MACE-MPA-0 (machine-learned potential) run on tetragonal TaMo (P4/nmm), (4,4) superlattice finished: volume = 17.0 Å^3/atom
DFT (PBEsol) run on trigonal TaV2CN2 (P3m1) finished: ρλ figure of merit for basal-plane transport = 9.273 10⁻¹⁶ Ω m², c-axis resistivity scaling figure of merit (ρ_0λ) = 92.22 10⁻¹⁶ Ω m², Poisson's ratio (Voigt–Reuss–Hill average) = 0.231, aggregate compressional wave velocity V_P = 8.072 km s⁻¹, transverse wave speed c_T in a polycrystalline solid = 4.774 km s⁻¹, Debye characteristic temperature from elastic data = 746.6 K